Crystal & Space group & System & Method & Remark & Result \\
\hline
additional F atom in a-WN & - & in one cell, at the most stable site, with nearby atoms W 2.22, W 2.25, W 2.26, N 2.48 Å away, without zero-point energy & r2SCAN & not checked against measurements; a cell of the glass isn't fully settled; a most stable site has a host atom moved to another place, and a lower one may have been missed; a learned potential made the glass & solution energy E_sol at the lowest-energy site (per atom, referenced to F2 gas) -3.05 eV \\
Nd-substituted m-phase ZrO2 (P21/c) with a Nd cation fraction of 6.25% and a compensating O-vacancy fraction of 1.56% & - & in-plane lattice fixed to the polar phase's (001) plane at 0% biaxial strain, most stable orientation of this phase, one Zr30Nd2O63 special quasirandom structure & r²SCAN+rVV10 & - & volume per cation 35.25 Å³; mean biaxial stress (tension positive) -0.9 GPa \\
Ge at the Σ5 symmetric tilt grain boundary on the (310) plane with [001] tilt axis in fcc Rh & - & area per solute atom of 0.91 nm² & r2SCAN & only its sign was checked against measurements & Δ(2γ_int) per solute atom in the Rice-Wang model, solute in the as-cleaved position (negative = embrittling) -0.89 eV; change in ideal work of separation per area, solute remaining where cleavage leaves it -0.16 J/m^2 \\
Cu diffusion along the Σ19 (331)[1-10] symmetric tilt grain boundary in fcc Al & - & - & r2SCAN & this method missed its lab check & segregation energy from the energetically most favorable site in bulk aluminum (negative if exothermic) -0.34 eV \\
gallium(III) nitride & - & tungsten dopant on a gallium site, charge +1, spin 1, about C3v symmetry, nucleus: N with 4 Ga at 1.94 to 1.95 Å, 4.99 Å from the atom with the most spin, mean of 3 alike & DD-PBE0 on HSE06 geometries & - & isotropic hyperfine parameter A_iso of ¹⁴N 1.04 MHz; dipolar hyperfine coupling T of ¹⁴N (A∥ = A_iso + 2T) 0.13 MHz; e²Qq/h (¹⁴N) 0.15 MHz; spin density integrated over the atom's Voronoi cell 0.004 electrons \\
non-crystalline HfO2 layer over a non-crystalline In3GaZn2O8 underlayer & - & O atom (bonded to 4 Hf at 2.09 to 2.51 Å; 1.9 Å into the amorphous HfO2 from the interface) in a stack & HSE06 ΔSCF & atoms' shifts narrowly missed their lab check; one small model of the interface & O 1s chemical shift from the average binding energy in the bulk-like region of the amorphous HfO2 0.12 eV \\
zinc(II) oxide & - & bromine dopant on an oxygen site, q = +1, n_def = 1 × 10²⁰ cm⁻³, no scattering by free carriers & HSE06 (partly with r²SCAN force constants) + T-matrix and Boltzmann transport & the same calculation in r2SCAN missed its lab check on dopants that give free carriers; the defect's scattering is probably a little low; the longest shear waves are probably too slow & mean defect-induced phonon scattering rate at 0.5 THz 0.021 ns⁻¹; mean defect-induced phonon scattering rate at 1 THz 0.50 ns⁻¹ \\
breaking of the Si-N bond in a cluster model of SiCN, SiF3-N(CH3)2, on reaction with HF in the aqueous phase & - & plus 3 explicit H2O, etchant conc. 1 M, proceeding associatively & PBE0-D3(BJ)/SMD//B3LYP-D4 & this method missed its lab check; rough, as its top isn't a saddle; ωB97M-V's Si-N barriers are far below those from measured etch rates & Δ‡G at 25 °C (greatest increase from the reactants or any preceding local minimum) 55.6 kJ/mol; log10 of the per-bond transition state theory rate in s⁻¹ at 25 °C in 1 M etchant 3.0 \\
zinc-blende AlP & F-43m & interstitial Zn, charge +2, no free-carrier scattering, 1e20 defects/cm³ & PBEsol (partly with r²SCAN force constants) + T-matrix and Boltzmann transport & the same calculation in r2SCAN missed its lab check on dopants that give free carriers; the defect's scattering is probably a little low & κ_lat at room temperature with defect-induced IFC changes alone (defect mass set to zero) 61.0 W/(m K) \\
prereaction complex for gas-phase formation of TaBrF4 and HBr from TaBr2F3 and HF by protonolysis & - & singlet state & r²SCAN-D4//ωB97X-D3(BJ) & not checked against measurements & relative enthalpy at 298 K (vs. separated reactants) -38.0 kJ/mol \\
TaN & P-6m2 & free-standing 1.34 nm diameter [0001] nanowire, 38 atoms per repeat, as Ta19N19 & PBEsol on rescaled r²SCAN geometries & a lower magnetic state may have been missed & maximum magnetic moment per atomic site 0.32 μB; minimum local magnetic moment (negative if antiparallel to the largest) -0.23 μB; signed sum of atomic magnetic moments in the 38-atom cell 0.16 μB \\
a-InGaZnO (In:Ga:Zn = 5:1:6) & - & O atom (neighbours Zn at 2.00 Å (which has 4 O), In at 2.09 Å (4 O), Zn at 2.11 Å (4 O), In at 2.30 Å (6 O); 2.69 Å from the defect) at an O vacancy (charge +2; the missing O was bonded to 2 In and 2 Zn; nearest metals Zn at 2.1 Å, In at 2.2 Å, In at 2.3 Å, Zn at 2.4 Å and Zn at 3.2 Å) & HSE06 on r²SCAN geometries & such values missed their lab check; a learned potential made the glass; the sign means little, as η is near 1 & ¹⁷O quadrupole coupling C_Q (eQV_zz/h) 3.21 MHz; EFG tensor asymmetry 0.87 \\
aluminum nitride & - & gallium–nitrogen complex (Ga_Al–N_i), charge +2, spin 1/2, about C1 symmetry, nucleus: Al with 4 N at 1.83 to 1.95 Å, 2.79 Å from the atom with the most spin & r²SCAN on HSE06 geometries & - & ²⁷Al quadrupolar coupling constant 17.2 MHz; spin density integrated over the atom's Voronoi cell 0.034 electrons \\
nickel monosilicide & #62 & MnP structure with b < a < c, strained uniaxially along the (001) normal, no lateral cell relaxation & r2SCAN & past the first instability in r2SCAN & ρv² of the slowest elastic wave at 12% elongation -7.0 GPa; ρv² of the slowest elastic wave at 18% elongation -54.5 GPa \\
adsorbed Ir(CH2CHCH2)(CO)3 on Ir(211) with preadsorbed CH2CHCH2 at 2.2 per nm² & - & cell cross-section 1.82 nm^2 & rev-vdW-DF2 & it may split as it lands & q_Bader(ads) -0.59 e; Δφ on adsorption 0.39 eV; largest harmonic frequency of the adsorbed species 3015 1/cm \\
elementary step CH3CNCH2* → CH3C* + CH2N* over Al/Cu-terminated CuAl2(101) (θ phase) & - & - & rev-vdW-DF2 & this method missed its lab check & activation barrier relative to the adsorbed reactant 1.37 eV \\